Computed values

compound	space group	system	method	remark	result
HF-dosed fluorinated α-Al2O3(0001), 15.3 bridging F/nm² before dosing and 2.9 HF/nm² adsorbed	-	lateral cell area of 1.37 nm²	r2SCAN+rVV10	a rebuilt layer, which a real surface needn't reach	vacuum-level shift ΔE_vac from the unmodified surface, with the slab-interior potential as reference -0.28 eV
*CF2C(O)O → *CFC(O)O + *F over Ru(0001)	-	-	r2SCAN+rVV10//rev-vdW-DF2	the same calculation in rev-vdW-DF2 missed its lab check	intrinsic activation energy of the surface step, from the adsorbed reactant 0.46 eV
reaction AlH3(N(CH3)3)* → AlH2(N(CH3)3)* + H* on Al-terminated RuAl(100) precovered with 2.5 acac per nm²	-	1.61 nm² cell, acac: acetylacetonate	harmonic transition-state theory on optB88-vdW//rev-vdW-DF2	the same calculation in rev-vdW-DF2 missed its lab check on clean surfaces' barriers; may be too fast, as any rise to the separated fragments isn't counted	log10(k_f/s⁻¹) at 200 °C 2.7; log10(k_f/s⁻¹) at 300 °C 4.5; log10(k_f/s⁻¹) at 400 °C 5.9; log10 of the reactive sticking probability at 300 °C, assuming no blocking by the layer 0.0
bare Ge(100), with buckled dimers (p(2×2))	-	reaction SiHCl3 → SiHCl2* + Cl*, 1.28 nm² cell	r2SCAN+rVV10	not checked against measurements	E(adsorbed products) − E(separated reactants) -1.64 eV
m-HfO2	-	fluorine–sulfur defect pair (F_{O}–S_{O}), charge +1, on the O site with 3 Hf at 2.04 to 2.14 Å, atom: S with 5 Hf at 2.38 to 3.20 Å, 1 F at 2.65 Å and 7 O at 2.72 to 3.02 Å, part of the defect	PBEsol ΔSCF on r2SCAN geometries	such values missed their lab check, which had only other elements	ΔE_B(S 2p) relative to S_O (q = 0) 0.33 eV
substitutional Cu on the Si site at the Si-terminated CoSi2(111)/Ta-terminated WC-type TaN(0001) coincidence interface	-	interfacial solute density of one atom per 0.86 nm², 7:12 surface cells in coincidence at 10.9°, TaN side strained by -2.2% and -2.2%	PBEsol	the same calculation in r2SCAN missed its lab check; an idealized interface, with no sites tried inside the TaN; the conductor would break within itself first	ΔW_sep per solute atom (Rice-Wang), solute on the CoSi2 fracture surface, negative for embrittlement 0.55 eV
the aqueous cleavage of the Si-N bond of Si(NHSiH3)(OSiH3)(OH)-NHSiH3 (a cluster model of silicon oxynitride) by water	-	3 further explicit waters, in pure water, associative path	LC-ωPBE-D3(BJ)/SMD//B3LYP-D4	this method missed its lab check; in ωB97M-V/SMD it lies below a neighboring minimum, so is no barrier from that side	free energy of activation from the separated reactants to the first transition state at 25 °C (Si–O bond formation with 2 hydrogen transfers) 82.4 kJ mol⁻¹; Gibbs free energy of the second transition state (H transfer) relative to the separated reactants at 25 °C 80.0 kJ mol⁻¹; G(TS3, Si-N breaking) − ΣG(isolated reactants) at 25 °C 28.9 kJ mol⁻¹
single Al atom adsorbed on a free-standing 1H-MoS2 monolayer containing one substitutional Nb at one Mo site	-	at the relaxed adatom position	r2SCAN+rVV10	-	net Bader charge of Al 1.02 e; site-projected moment of Al (Hirshfeld scheme) 0.00 Bohr magnetons; N↑ − N↓ 0 Bohr magnetons; nearest-neighbour Al–S distance 2.55 Å; nearest-neighbour Al–Nb distance 3.28 Å
gaseous B(GeH3)Cl2	-	name: dichloro(germyl)borane	r2SCAN-D4//ωB97X-D3(BJ)	not checked against measurements	vertical ionization energy 10.09 eV; ionization energy (adiabatic) 9.31 eV; vertical electron affinity 0.50 eV; adiabatic electron affinity (EA_a) 0.94 eV; vertical detachment energy of the anion 1.56 eV
bare rutile TiO2(110)	-	etch step CF3I(g) → CF3 (on 1 O and 1 Ti) + I (on 1 Ti) (CF3I breaking its C-I bond), 1.15 nm² cell	rev-vdW-DF2//r2SCAN+rVV10	not checked against measurements; sensitive to the slab's thickness	barrier height measured from the adsorbed state 1.92 eV; saddle-point energy relative to the separated reactants 1.41 eV; reverse activation barrier, E_a,rev 3.11 eV; maximum energy climb along the reaction path, from any state to a later one 1.92 eV
In-Ga-Zn oxide (amorphous, 2:1:1 metal atomic ratio)	-	O atom (bonded to 2 In, 1 Ga and 1 Zn at 1.85 to 2.46 Å), quenched structure 6, no defects	r²SCAN	such values missed their lab check; a learned potential made the glass	¹⁷O quadrupole coupling constant (C_Q) -2.04 MHz; electric field gradient asymmetry parameter 0.79
beta-Si3N4	P63/m, #176	carbon–phosphorus defect pair (C_{N}–P_{Si}), charge +1, spin 1/2, on the N site with 3 Si at a mean 1.73 Å, about Cs symmetry, nucleus: N with 3 Si at 1.73 to 1.75 Å, 2.82 Å from the atom with the most spin, mean of 2 alike	r2SCAN on HSE06 geometries	in a test radical the isotropic part was over 25% off the all-electron value	¹⁴N isotropic hyperfine coupling constant 9.09 MHz; b(¹⁴N) in A∥ = a + 2b 4.32 MHz
gas-phase reaction ScCl3(PH3) → ScCl3 + PH3	-	-	PBE0-D3(BJ)	-	d_reactant(Sc-P), leaving ligand 2.719 Å; overall Wiberg-Mayer bond order between the leaving ligand and the rest of the complex 0.47; relaxed force constant of the cleaved bond, before cleavage 64 N/m; q_Bader(leaving ligand) in the reactant 0.11 e; electronic dissociation energy to frozen fragments 108 kJ mol⁻¹
non-crystalline SiO2 with 4.1 surface OH groups per square nanometer	-	tetrakis(dimethylamido)hafnium adsorbed on a full inhibitor layer of pivalic acid (bound by tBuCOOH + OH* → C5H9O2* + H2O; 2.8 per nm²), lateral cell area: 1.45 nm²	HSE06-D3(BJ)//r2SCAN+rVV10	not checked against measurements; one patch of a glass that a learned potential made; the slab has a lower form	adsorption energy for molecular (undissociated) adsorption, negative if favourable -0.76 eV
Zr3Al	Pm-3m, #221	zirconium antisite on the aluminum site	PBEsol + dilute-defect thermodynamics	not checked against measurements	apparent defect formation energy at 300 °C, stoichiometric composition 0.88 eV; apparent activation energy of defect formation at 300 °C for a 0.2 at.% Al excess 1.76 eV; apparent activation energy of defect formation at 300 °C for a 0.2 at.% Zr excess 0.00 eV
bare (111) slab of bixbyite-phase In2O3	-	C atom (in C5H7O2; bonded to 3 H and C; one of 2 alike) of reacted acetylacetone (enol) (split into C5H7O2 (on In) and H (on O)), at a coverage of 0.56/nm²	r2SCAN+rVV10	other products may be lower	bonded C–H distance 1.09 Å; C–C bond length 1.50 Å; perpendicular height above the outermost heavy atom of the adsorbate-free substrate 2.1 Å
LuAgPb	P-62m	r2SCAN structure	HSE06 + Boltzmann transport with a constant relaxation time	the same calculation in r2SCAN missed its lab check on Hall coefficients for a constant mean free path; so anisotropic that a polycrystal's value can lie far from the mean	normal Hall coefficient at 295 K (low field along a, negative for n-type conduction) -36.7 ×10⁻¹⁰ m³/C; low-field ordinary Hall coeff. (295 K, B ∥ c, n-type negative) 213 ×10⁻¹⁰ m³/C; 295 K ordinary Hall coeff. (low field, avg. over directions, − for electrons, + for holes) 46.5 ×10⁻¹⁰ m³/C
insertion channel of the gas-phase SiF2 + Al(CH3)2Cl reaction leading to Al(SiF2CH3)(CH3)Cl	-	-	ωB97X-D3(BJ)	-	Hirshfeld partial charge on Al in the reaction product 0.48 e; Hirshfeld partial charge on Si in the reaction product 0.35 e
gas-phase dissociative electron attachment e⁻ + 4-NCC6H4NH2 → C6H6N (SMILES Nc1cc[c]cc1) + CN⁻	-	parent molecule: 4-aminobenzonitrile	PBE0-D3(BJ)//ωB97X-D3(BJ)	not checked against measurements	thermodynamic threshold (T = 0 K) 2.19 eV
the reaction Sc(acac)* → Sc(CH3C(O)CHC(CH2)O)* + H* on Sc/Si-terminated ScSi(010) (axes c < a < b)	-	acac: acetylacetonate	optB88-vdW//rev-vdW-DF2	the same calculation in rev-vdW-DF2 missed its lab check; the program warned about an electronic state; the barrier may be too low, as DFT didn't follow the whole path	intrinsic activation energy of the surface step, from the adsorbed reactant 0.81 eV
the reaction Si2H6* → SiH3SiH2* + H* on Mo(110) precovered with 10.7 F per nm²	-	1.12 nm² cell	harmonic transition-state theory on r2SCAN+rVV10//rev-vdW-DF2	the same calculation in rev-vdW-DF2 missed its lab check on clean surfaces' barriers; the layer has a lower arrangement that the search missed; any barrier to entering the layer is left out	log10 of the reactive sticking probability at 300 °C, assuming no blocking by the layer 0.0
amorphous In-Ga oxide (In:Ga = 3:1)	-	O atom (bonded to 2 In and 1 Ga; 3.54 Å from the defect) at an O vacancy (charge +2; the missing O was bonded to 4 In; nearest metals In at 2.0 Å, In at 2.2 Å, In at 2.3 Å, In at 3.0 Å and Ga at 3.2 Å)	HSE06 on r2SCAN geometries	such values missed their lab check; a learned potential made the glass	¹⁷O quadrupole coupling constant (C_Q) 5.18 MHz
the gas-phase dissociative ionization e⁻ + InMe2(OAc) → InMe(OAc)⁺ + CH3 + 2 e⁻	-	-	B2GP-PLYP-D3(BJ)//ωB97X-D3(BJ)	not checked against measurements	thermodynamic threshold (T = 0 K) 9.19 eV
In-Ga-Zn oxide (amorphous, 1:2:1 metal atomic ratio)	-	O atom (bonded to 2 Ga and 1 Zn; 3.06 Å from the defect) at an O vacancy (charge 0; the missing O was bonded to 1 In, 1 Ga and 1 Zn; nearest metals Ga at 1.6 Å, Zn at 1.8 Å, In at 2.0 Å, Zn at 3.4 Å and Ga at 3.5 Å)	r²SCAN	not checked against measurements; a learned potential made the glass; with the core hole its sign may differ	O 1s BE shift (initial state only) vs. mean O BE of the defect-free film 0.05 eV; initial-state O 1s core-level binding energy shift relative to the same atom in the defect-free structure -0.03 eV
tetragonal (P42/nmc) HfO2 with Sc on 12.5% of the cation sites and compensating vacancies on 3.12% of the O sites	-	clamped to the polar phase's (111) plane at +2% biaxial strain, in its own lowest orientation, one quasi-random Hf28Sc4O62 cell	LDA	not checked against measurements; the tetragonal cell is distorted, and is tetragonal only on average	mean high-frequency relative permittivity 5.07
non-crystalline InGaZnO4 carrying 6.9 OH per nm² of surface	-	N atom (bonded to 2 C and Hf, and to Ga of the surface) of intact adsorbed Hf(NMe2)4, at a coverage of 0.86/nm²	r2SCAN ΔSCF on r2SCAN+rVV10 geometries	its lab check passed, but had no case like this; one small patch, and a learned potential made the glass; the surface is metastable, as it has a lower form	N 1s core ionization energy (relative to the vacuum level of the surface with no adsorbate, calibrated using one experimental peak) 403.41 eV
gas-phase reaction GeBr4 + HF → GeFBr3 + HBr	-	-	PBE0-D3(BJ)	-	ΔH(298 K) of reaction 23.0 kJ mol⁻¹; ΔS of reaction at T = 298 K and p = 1 bar 17 J/(mol K)
Si	-	platinum substitutional, charge +1, spin 1/2, about C3v symmetry, nucleus: Si with 4 Si at 2.35 to 2.36 Å, 3.8 Å from the atom with the most spin, mean of 3 alike	HSE06	-	atomic spin population (Voronoi partitioning) 0.028 electrons; PAW-sphere s spin population of the atom 0.002 electrons; spin-up minus spin-down p occupation in the atom's PAW sphere 0.012 electrons; N_d↑ − N_d↓ in the atom's PAW sphere 0.001 electrons
NH2N* → NH2* + N* on the Mo/N-terminated β-Mo2N(001) surface	-	-	harmonic transition-state theory on rev-vdW-DF2	this method missed its lab check on barriers	log10(k_f/s⁻¹) at 200 °C 11.4; log10(k_f/s⁻¹) at 300 °C 11.8; log10(k_f/s⁻¹) at 400 °C 12.0; log₁₀(k_−1/s⁻¹), reverse step, per site with θ = 1 for each reacting adsorbate, T = 300 °C -4.7
baddeleyite (ZrO2)	-	vacant oxygen site, charge -1, spin 1/2, on the O site with 4 Zr at a mean 2.21 Å, about C1 symmetry, nucleus: Zr with 6 O at 2.03 to 2.32 Å, 3.31 Å from the atom with the most spin	PBEsol on HSE06 geometries	hardly checked against measurements for such a metal; much of the isotropic part may be the PAW potential's error; the isotropic part is numerically unsure by about 3 MHz; the orbital term is left out, and may be large; the isotropic part lacks core polarization	isotropic component of the ⁹¹Zr hyperfine tensor 7.02 MHz
cleavage of the CoCl–OH bond in gas-phase CoCl(OH)	-	-	PBE0-D3(BJ)//ωB97X-D3(BJ)	not checked against measurements	ΔE_diss(0 K) 4.06 eV
amorphous InGaZnO4 capped with amorphous SiO2 (model no. 2)	-	Zn atom (bonded to 4 O at 1.97 to 2.06 Å; 2.5 Å from the defect's centre; 2.1 Å into the amorphous InGaZnO4 from the interface) at interstitial H (charge +1; 0.1 Å into the amorphous InGaZnO4 from the interface) in a stack	r2SCAN ΔSCF on HSE06 geometries	atoms' shifts narrowly missed their lab check; one small model of the interface	E_B(Zn 2p, with defect) − E_B(Zn 2p, same atom without defect) 0.90 eV